Simulation summary

crystal & case & functional & bond length from Ta to the ligand's amine N [Å] & bond length from Ta to oxo [Å] & shortest bond length from Ta to hydroxide [Å] & longest bond length from Ta to hydroxide [Å] \\
\hline
[TaO(C2H4NO2)(OH)4]²⁻ dianion in the aqueous phase & distorted octahedral, singlet, ligand bound by 1 amine N; ligand, in any protonation state: glycinate & B3LYP-D4/C-PCM with no outer waters & 2.502 & 1.798 & 1.989 & 2.056 \\